Compound	Symmetry	Case	Theory	Volume [Å³ per atom]
Co3Ir	P-6m2	-	r²SCAN	12
Hf16Ta32N16F	Pm, #6	no spin	r²SCAN	15
Fe6Al2B	P-62m, #189	-	r²SCAN	12
RaPt5	P6/mmm, #191	-	r²SCAN	20
Y15TaSi16	Cmm2	-	r²SCAN	21
chalcopyrite BeSiAs2	I-42d	-	r2SCANh	19
ScNiCu	Cmcm, #63	-	r²SCAN	15
Nb3Te	Pm-3n, #223	-	r²SCAN	18